Simulation summary

Crystal	Symmetry	System	Functional	Electronic density of states near the Fermi level (within about 0.4 eV) [states/eV per atom]	E_strain [meV/atom]	Axial stress under uniaxial loading (tensile positive) [GPa]
Ga₃Al₃N₅P	Pmm2	-1.5% [010] uniaxial strain	GGA-PBEsol	0.059	1.798	-3.172